| Crystal | System | Functional | Remark | Energy relative to the polar Pca21 film [meV per formula unit] |
|---|---|---|---|---|
| O-deficient, Ba-doped monoclinic HfO$_2$ (P21/c), 6.25% of cation sites holding Ba and 3.12% of O sites empty for charge neutrality | in-plane cell vectors of the polar phase's (111) plane scaled by 0% biaxial strain, own orientation of lowest energy, one special quasi-random Hf$_{30}$Ba$_2$O$_{62}$ cell | r²SCAN | not checked against measurements; the monoclinic phase is strongly distorted | 5.2 |